DFT results

When Mo₂Sr₂CP₂ in C2/m (constrained to the Sr₂Mn₂CP₂ lattice) is calculated with GGA-PBEsol, the DOS near E_F (about ±0.2 eV) is 0.553 states/eV per atom.
We ran r2SCAN meta-GGA on BiInRbH in R3m (remark: doubtful: the gap is so narrow that the bands may be inverted) and found that its electron effective mass m* is 0.02 mₑ.